formula, system, functional, remark, net reaction energy per atom removed [eV]
"GaF3(01-12), fivefold site", "reaction Ga* + 3 F* + 3 HBr(g) → Ga vacancy + GaBr3(g) + 3 HF(g) at a top Ga atom (originally bonded to 5 F), 2.01 nm² surface cell", RPBE//r2SCAN+rVV10, r2SCAN+rVV10 missed its lab check on which materials etch, 0.77
fluorinated (-111) surface of monoclinic HfO2 with 18.3 F atoms per nm², "reaction Hf* + 4 F* + Htfac(g) → Hf vacancy + HfF3(tfac)(g) + HF(g) (tfac = trifluoroacetylacetonate) at a top Hf atom (originally bonded to 6 F; already out on the surface, 6.3 Å from its lattice site), restructured surface, 1.31 nm² supercell", RPBE//r2SCAN+rVV10, "r2SCAN+rVV10 missed its lab check on which materials etch; the surface has many rebuilt forms, and lower ones may exist; the surface is metastable, as it has a lower form", 1.07